DFT results

1. an O vacancy with added 2 H near the interface of amorphous Al2O3 on amorphous InGa3Zn2O8, 2.6 Å into the amorphous InGa3Zn2O8 from interface 1: r²SCAN (remark: one site in one model; includes a wider rearrangement of the stack; a lower structure may be missing; not checked against measurements) H binding energy, positive when bound, referenced to 2 separate H_i 5.5 Å into a-InGa₃Zn₂O₈, EF at the CBM of a-InGa₃Zn₂O₈ -0.44 eV